Calculated properties

[HSE06+D3(BJ)] W on Hf's site near the interface of amorphous HfO2 on monolayer WSe2, 2.7 Å into the amorphous HfO2 from interface 1, at a site bonded to 7 O (remark: one site in one model; one charge is only metastable; the glass itself may hold the carrier; includes a wider rearrangement of the stack; not converged with the cell's size; this method missed its lab check; includes rebonding): vertical level above valence band of monolayer WSe2 (charge -2 to -1) = 1.06 eV, relaxation energy after the vertical transition (charge -2 to -1) = 1.09 eV, mass-weighted displacement ΔQ between the charge states (-1/-2) = 13.3 amu^½ Å